Simulation summary

r²SCAN+rVV10 predicts that Cs2PbPuSe4 (P2/m, monoclinic) has a magnitude of the Pu spin magnetic moment with spin-orbit coupling of 4.07 μB.
r²SCAN predicts that KHgScF6 (P-31c) has an E_form of -3.08 eV/atom.
r²SCAN gives PrB6 (Pm-3m, cubic) (remark: metallic, and in good metals electrons carry most of the heat) a Pugh ratio (K/G) of 1.46, a longitudinal sound velocity vL of 8.50 km/s, a transverse sound velocity of 5.08 km/s, a Debye sound velocity vD of 5.63 km/s, a θD of 774 K and an amorphous limit of the lattice thermal conductivity of 2.2 W/m·K. Experimentally, PrB6 (Pm-3m) has a Debye temperature of 730 K.
r²SCAN gives CrPt2Al4 (R-3m, rhombohedral) a stiffness matrix element C11 of 292 GPa, a stiffness matrix element C12 of 108 GPa, a stiffness matrix element C13 of 78.4 GPa, a stiffness matrix element C33 of 299 GPa, a stiffness matrix element C44 of 79.7 GPa and a stiffness matrix element C14 of -14.9 GPa.
r²SCAN predicts that Cu2ZnGeSe2S2 (Pmn21) has a n(Ge 4p) per atom summed over filled states of 2.2, a n(Se 4p) per atom summed over filled states of 4.7, a Se 4p-band center vs. VBM (occupied states) of -3.78 eV, a n(S 3p) per atom summed over filled states of 4.8 and a S 3p-band center vs. VBM (occupied states) of -4.41 eV.
r²SCAN+rVV10 predicts that Sb3AsS6 (P21/m) has a stiffness matrix element C44 of 2.3 GPa, a stiffness matrix element C55 of 10.7 GPa, a stiffness matrix element C66 of 21.7 GPa, a stiffness matrix element C15 of 8.0 GPa, a stiffness matrix element C25 of 6.4 GPa and a stiffness matrix element C35 of 0.4 GPa.
r²SCAN predicts that Sr2YRuO6 (Fm-3m) has an energy offset ΔE to the next same-spin valence band of 0.33 eV.
r²SCAN gives Hf3GeAs2 (Immm, orthorhombic) (remark: metallic, and in good metals electrons carry most of the heat) a Pugh ratio (K/G) of 1.78, a longitudinal sound velocity vL of 4.63 km/s, a transverse sound velocity of 2.62 km/s, a Debye sound velocity vD of 2.91 km/s, a θD of 321 K and an amorphous limit of the lattice thermal conductivity of 0.75 W/m·K.
r²SCAN gives LaPtAu4 (R3m, rhombohedral) a (ρλ)_max (worst transport axis) of 20.9 ×10⁻¹⁶ Ω m².
GW (G0W0 from r²SCAN) gives InGaAlSb3 (Imm2) a calculated band gap of 0.98 eV.
r²SCAN gives La6CoAu2 (P2_1/c, monoclinic) a Drude plasma energy ħΩ_p of 1.88 eV, a square root of the mean-square Fermi velocity of 2.18 ×10⁵ m/s, a figure of merit ρ0λ of 32.8 ×10⁻¹⁶ Ω m², a minimum plasma energy ħω_p of 1.67 eV, an ωp,max of 2.02 eV and a best-axis ρλ of 28.6 ×10⁻¹⁶ Ω m².
HSE gives LiUO3 (R3c) a calculated direct gap Eg^dir of 3.72 eV.
r²SCAN + spin-orbit coupling predicts that C13H15N3S (Cc, monoclinic) has a spin splitting of the valence band of 1 meV and a SOC-induced conduction-band spin splitting of 0.00 meV.
r²SCAN gives VTc (Pm-3m, cubic) an optical absorption per unit volume of a small spherical particle in water between 400 and 700 nm of 7.3 μm²/μm³ and an optical absorption per unit volume of a small spherical particle in water between 700 and 1350 nm of 3.8 μm²/μm³.
r²SCAN predicts that V2MoCr (F-43m, cubic) has a reflectance at 450 nm of 56 %, a reflectance at 550 nm of 63 %, a reflectance at 633 nm of 61 % and a reflectance at 650 nm of 61 %.
r²SCAN gives PdPt6Ge (Fmmm, orthorhombic) an ε1 at 633 nm of -15 and an imaginary permittivity ε″ at 633 nm of 23.